Cu self-diffusion along the coincidence interface of Cu(111) with two sheets of 2H-MoS2, matched at 19:12 surface cells, rotated by 6.6°, MoS2 strained by -0.2% and -0.2% / RPBE+D4 (remark: the same calculation in r2SCAN missed its lab check; an idealized interface) / vacancy migration barrier along [-101] (Cu vacancy): 0.80 eV / vacancy migration barrier along [1-21] (Cu vacancy): 0.80 eV / Em(Cu_i) along [-101], self-interstitial: 0.93 eV / Em(Cu_i) along [1-21], self-interstitial: 0.93 eV
self-diffusion along a grain boundary in fcc Cu (Σ9 symmetric tilt, plane (221), axis [1-10]) / RPBE (remark: the same calculation in r2SCAN missed its lab check) / vacancy migration barrier along [1-10] (Cu vacancy): 0.22 eV / vacancy migration barrier along [11-4] (Cu vacancy): 0.22 eV / Em(Cu_i) along [1-10], self-interstitial: 0.20 eV / Em(Cu_i) along [11-4], self-interstitial: 0.34 eV